Calculated properties

Al2GeO5 (Cmcm)
functional: DFT (PBEsol)
formation energy: -2.6 eV atom⁻¹

HfZrSn2S8 (C2/m)
functional: r2SCAN meta-GGA
formation energy: -1.1 eV atom⁻¹

AgAuCd4Ga2O8 (C2)
functional: r2SCAN meta-GGA
formation energy: -1.2 eV atom⁻¹

KGaTe2 (I-42d)
functional: DFT-LDA
formation energy: -0.7 eV atom⁻¹